Simulation summary

The (001) surface plane of trogtalite (CoSe2) (5.8 Å film) was studied in PET-OMat-S (machine-learned potential), where its specific surface energy equals 0.34 J m⁻².